Simulation summary

DFT-r2SCAN gives MnCo₈ (space group #139) a lowest antisite pair formation energy of 0.04 eV.